1. VTaO5 (space group P4/n): r2SCAN+rVV10 theoretical lowest direct bandgap 2.50 eV
2. BeB2ON2 (space group Cmc21), temperature: 300, grain: 20: Boltzmann equation in the hybrid HSE06 average lattice thermal conductivity at room temperature from the Boltzmann transport equation (HSE06) 183.25 W m-1 K-1, min. principal κL (300 K, BTE, HSE06) 138.10 W m-1 K-1, highest-to-lowest directional ratio of lattice thermal conductivity κl at room temperature obtained by solving the BTE with HSE06 1.50, average fractional linewidth Γ/ω at room temperature from the HSE06 phonon BTE 0.17 %, relative coherence contribution to the lattice thermal conductivity at room temperature (BTE, HSE06) 0.21 %, average lattice thermal conductivity at room temperature for a grain size of 20 nm (HSE06) 31.2 W m-1 K-1
3. orthorhombic Ni2Ge(1 0 0) surface, treated as non-magnetic: r²SCAN surface energy 1.37 J m-2
4. GeSbTe3 (space group R-3), carriers: both: HSE06 with spin-orbit coupling where it matters, over all directions average electron effective mass 0.13 m_e
5. Zn2MgO3 (space group Cmc2_1), temperature: 300: Boltzmann equation in PET-MAD, on a structure that the potential relaxed and DFT didn't off-diagonal share of the lattice thermal conductivity at room temperature in an MLIP-based BTE calculation 0.82 %, τ_4ph⁻¹/τ_tot⁻¹ for heat-carrying phonons at room temperature (machine-learned potential, Boltzmann equation) 7.3 %, mean free path above which phonons carry half of the heat at room temperature (Boltzmann transport, machine-learned potential) 98.4 nm, a-axis lattice thermal conductivity at room temperature (BTE, machine-learned potential) 32.97 W m-1 K-1, phononic thermal conductivity κph parallel to the crystallographic b axis at room temperature from the BTE with a machine learning potential (MLP) 19.02 W m-1 K-1, lattice contribution to the c-axis thermal conductivity at room temperature from Boltzmann transport theory with a machine learning potential (MLP) 34.13 W m-1 K-1
6. CdSbAs (space group Pna21), temperature: 900, bands: hse06, carriers: electrons, doping: 19: perturbation theory (r2SCAN) electronic dielectric constant supplied to AMSET 12.0
7. Zr9S(0 1 0) surface (space group Fddd): r²SCAN surface energy 1.54 J m-2
8. Zn2BF4As (space group C2): r2SCAN+rVV10 modulus of elasticity in shear 15 GPa, elastic modulus (E) 39 GPa
9. AlGeSi2Te (space group R-3m): r2SCAN+rVV10 highest hole effective mass in any crystal direction 1.23 m_e, splitting between the top two valence bands at the VBM 0.24 eV, minimum splitting between the top two valence bands near the VBM 0.14 eV, depth of the highest opposite-spin valence state below the valence band maximum 0.00 eV
10. Ir2Rh3Sr2B4 (space group Cmmm): r²SCAN modulus of elasticity in shear 93 GPa, elastic modulus (E) 232 GPa
11. Nb3V3O8 (space group P21/m): HSE06, on the structure from r2SCAN+U HSE06 electronic dielectric constant 10.26
12. 1T-TiTe2 (space group P-3m1), spin-orbit: if heavy: Eliashberg theory (on r2SCAN's linear response, with PBEsol's spin-orbit correction) r2SCAN superconducting transition temperature from isotropic Eliashberg theory including any spin-orbit correction 0.0 K, anisotropic Eliashberg Tc with the r2SCAN functional (incl. SOC correction, if any) 0.0 K, λep (r2SCAN, with any SOC correction) 0.30, Allen-Dynes logarithmic average frequency ωln (r2SCAN, any SOC correction included) 14.0 meV, Sommerfeld coefficient γ (r2SCAN, SOC-corrected where applicable) 3.70 mJ/(mol K²), λ⟨ω²⟩ (r2SCAN, with any SOC correction) 79 meV²
13. ordered Na0.5Li0.5VMoO6 (space group P-1): DD-r2SCANH with spin-orbit coupling smallest vertical gap relative to the band gap Eg, both from DD-r2SCANH 0.00 eV
14. ordered K1.5Na0.5MgSiO4 (space group Pca2_1): r2SCAN+rVV10 Debye sound velocity 3.97 km/s, longitudinal sound velocity along the fastest direction 6.88 km/s, slowest speed of sound in any crystal direction 2.89 km/s, polycrystalline specific acoustic impedance ρv_L 18.0 MRayl, κ_min (Cahill, 300 K) 1.11 W m-1 K-1
15. TcMo(20-21) surface (space group P-3m1): r2SCAN+rVV10 E_vac − EF 4.24 eV
16. Sc2Ca3S5 (space group R-3m): r2SCAN+rVV10 density 3.03 g cm⁻³, energy above the convex hull of competing phases 43 meV per atom, atomization energy per atom 5.35 eV per atom, DOS(EF) 0.33 per eV per atom